CaFe2O4-type SrSc2O4 was studied in r2SCAN meta-GGA, where its gap slope with pressure equals 2.6 meV/GPa, its calculated gap slope with log volume equals -0.40 eV, its calculated least direct gap slope with log volume equals -0.40 eV and its hydrostatic bulk modulus equals 155 GPa. C14H18O10S2 (P-1, no. 2) was studied in r2SCAN+rVV10, where its gap slope with pressure equals -126 meV/GPa, its calculated gap slope with log volume equals 1.50 eV, its calculated least direct gap slope with log volume equals 1.44 eV and its hydrostatic bulk modulus equals 11.9 GPa. Within r2SCAN meta-GGA, Zr3Ni4Bi4 (I-42m, no. 121) is found to have a gap slope with pressure of 12.7 meV/GPa, a calculated gap slope with log volume of -1.32 eV, a calculated least direct gap slope with log volume of -0.25 eV and a hydrostatic bulk modulus of 104 GPa. Within r2SCAN meta-GGA, Nd4N2Se3 (C2/c, no. 15) (remark: 4f levels left out) is found to have a gap slope with pressure of -19.1 meV/GPa, a calculated gap slope with log volume of 1.33 eV, a calculated least direct gap slope with log volume of 1.51 eV and a hydrostatic bulk modulus of 69.3 GPa. Within r2SCAN+rVV10, TlAuCl4 (C2/c, no. 15) is found to have a gap slope with pressure of -166 meV/GPa, a calculated gap slope with log volume of 3.16 eV, a calculated least direct gap slope with log volume of 3.16 eV and a hydrostatic bulk modulus of 19.0 GPa. Within r2SCAN+rVV10, Cs2ReO3Cl3 (Pnma, no. 62) is found to have a gap slope with pressure of -28.1 meV/GPa, a calculated gap slope with log volume of 0.53 eV, a calculated least direct gap slope with log volume of 0.53 eV and a hydrostatic bulk modulus of 18.7 GPa. Within r2SCAN+U, Ba2CrNbO6 (Fm-3m) is found to have a gap slope with pressure of -22.1 meV/GPa, a calculated gap slope with log volume of 3.76 eV, a calculated least direct gap slope with log volume of 3.23 eV, a log moment slope with log volume of 0.26 and a hydrostatic bulk modulus of 170 GPa. Within r2SCAN+U, NiGa2SnO6 (R3) is found to have a gap slope with pressure of 26.2 meV/GPa, a calculated gap slope with log volume of -5.33 eV, a calculated least direct gap slope with log volume of -5.34 eV, a log moment slope with log volume of -0.01 and a hydrostatic bulk modulus of 203 GPa.